Computed values

According to HSE06 on r2SCAN geometries, an O atom (bonded to 2 In, 1 Ga and 1 Zn; 3.64 Å from the defect) at interstitial H (charge -1; as H on metal; nearest metals Zn at 1.7 Å, In at 2.1 Å, Zn at 2.9 Å, Ga at 3.0 Å and In at 3.2 Å) in amorphous InGaZnO4 (remark: such values missed their lab check; a learned potential made the glass; usually not the lowest form at this charge; includes a lasting rearrangement of the glass; the sign means little, as η is near 1) has a quadrupole coupling C_Q of ¹⁷O of 2.36 MHz.